Q: What does DFT (r2SCAN) give for La₃GaO [Pm3̄m, #221]?
A: The E_f is -1.53 eV atom⁻¹.

Q: What does hybrid DFT (HSE06) give for BeCdGe₂As₄ [I4̄2m, #121]?
A: The E_f is -0.14 eV atom⁻¹.

Task: estimate the r²SCAN+rVV10 result for Ge₂SiS₆ [C2/c, #15].
Answer: E_f -0.47 eV atom⁻¹

Task: estimate the r²SCAN+rVV10 result for InGeS3 [R-3].
Answer: E_f -0.57 eV atom⁻¹

Q: What does r²SCAN+rVV10 give for CuSbS₃ [Cc, #9]?
A: The E_f is -0.12 eV atom⁻¹.

Q: What does DFT (r2SCAN) give for Hf₃MnIr₂ [Cmmm, #65]?
A: The E_f is -0.73 eV atom⁻¹.

Task: estimate the r²SCAN+rVV10 result for Ta₃B₂ [P4/mbm, #127].
Answer: E_f -0.76 eV atom⁻¹

Task: estimate the r²SCAN+rVV10 result for Sr₂GaGeP [Cmc2₁, #36].
Answer: E_f -0.90 eV atom⁻¹

Q: What does DFT (r2SCAN) give for AgMg₂GaTe₄ [I4̄, #82]?
A: The E_f is -0.68 eV atom⁻¹.

Q: What does r²SCAN+U give for TiNb₃O₆ [R3̄, #148]?
A: The E_f is -2.84 eV atom⁻¹.

Task: estimate the r²SCAN+U result for CuCd(AsO₄)(OH) [Pnma, #62].
Answer: E_f -1.31 eV atom⁻¹

Task: estimate the DFT (r2SCAN) result for ordered MgSe₀.₅S₀.₅ [R3m, #160].
Answer: E_f -1.55 eV atom⁻¹

Task: estimate the DFT (r2SCAN) result for Zn₂GeS₄ [I4̄2m, #121].
Answer: E_f -0.73 eV atom⁻¹

Q: What does DFT (r2SCAN) give for HgBeTe₂ [I4̄2d, #122]?
A: The E_f is -0.32 eV atom⁻¹.

Task: estimate the DFT (r2SCAN) result for Ti₅C₄N [R3̄m, #166].
Answer: E_f -1.19 eV atom⁻¹

Task: estimate the r²SCAN+rVV10 result for ordered InAs₀.₂₅P₀.₇₅ [Amm2, #38].
Answer: E_f -0.35 eV atom⁻¹